tetragonal AuPdSrAsSb in P4/nmm
functional: DFT-r2SCAN
density of states within about 0.4 eV of the Fermi energy: 0.396 states/eV per atom

tetragonal SnZr2 in I4/mcm, neutral Zr vacancy, cell size N_atoms = 24
functional: N12
density of states within about 0.4 eV of the Fermi energy: 0.725 states/eV per atom